Calculated properties

According to HSE06 (partly with r2SCAN force constants) + T-matrix and Boltzmann transport, chromium on the silicon site (CrSi) in zinc-blende silicon carbide (1E20 defects/cc, defect charge +2, free-carrier scattering off) (remark: the same calculation in r2SCAN missed its lab check on dopants that give free carriers; the defect's scattering is probably a little low; may not be converged in the phonon mesh; from a small supercell, whose images affect the defect strongly) has a κph at T = 200 K of 449 W/(m·K), a κph at T = 400 K of 221 W/(m·K) and a κph at T = 600 K of 153 W/(m·K).